{"compound": "F-43m phase of InP with Si-for-In substitution at 6.25% of the In positions (doping level 1.2×10²¹ cm⁻³)", "system": "periodically arranged neutral impurities, cell dimensions from r2SCAN+rVV10 for the undoped crystal, no spin-orbit interaction", "method": "r²SCAN", "remark": "the same calculation in HSE06 missed its lab check; the sampled k-points may miss some valleys", "absorption-edge upshift ΔE (undoped host + jellium, same electron concentration n) [eV]": 1.107, "optical effective mass of the undoped host with the same number of electrons added in a jellium background [m₀]": 0.300, "Drude plasma frequency of the pristine host with the same electron concentration and a uniform compensating background [eV]": 2.37}
{"compound": "Hf-doped InGaZnO4 (R3m, 6.25% of Ga sites, 7.7×10²⁰ cm⁻³)", "system": "layered Ga/Zn ordering, periodically repeated neutral impurities, r2SCAN lattice of the pure host crystal, spin-orbit coupling not included", "method": "r²SCAN", "remark": "the same calculation in HSE06 missed its lab check", "optical band gap widening of the undoped host with the same number of electrons in the rigid-band model [eV]": 1.005, "electron effective mass from the plasma frequency (undoped host, rigid bands, same n) [m₀]": 0.391, "unscreened ħω_p (undoped host, rigid bands, same electron concentration) [eV]": 1.64}
{"compound": "Sb-substituted Ge (Fd-3m, dopant site fraction 3.12%, dopant density 1.4×10²¹ cm⁻³)", "system": "periodic arrangement of neutral dopant atoms, undoped bulk r2SCAN cell dimensions, without spin-orbit coupling, E_CBM evaluated at L", "method": "LAK on r2SCAN geometries", "remark": "the same calculation in HSE06 missed its lab check", "optical band gap widening of the undoped host with the same number of electrons in the rigid-band model [eV]": 0.486, "electron effective mass from the plasma frequency (undoped host, rigid bands, same n) [m₀]": 0.215, "unscreened ħω_p (undoped host, rigid bands, same electron concentration) [eV]": 2.96}
{"compound": "GaAs (space group F-43m) doped with 6.9×10²⁰ cm⁻³ Si occupying 3.12% of the Ga sublattice", "system": "neutral dopants arranged periodically, fixed undoped r2SCAN cell, without spin-orbit interaction", "method": "r²SCAN", "remark": "the same calculation in HSE06 missed its lab check", "optical band gap widening of the undoped host with the same number of electrons in the rigid-band model [eV]": 0.798, "electron effective mass from the plasma frequency (undoped host, rigid bands, same n) [m₀]": 0.198, "unscreened ħω_p (undoped host, rigid bands, same electron concentration) [eV]": 2.19}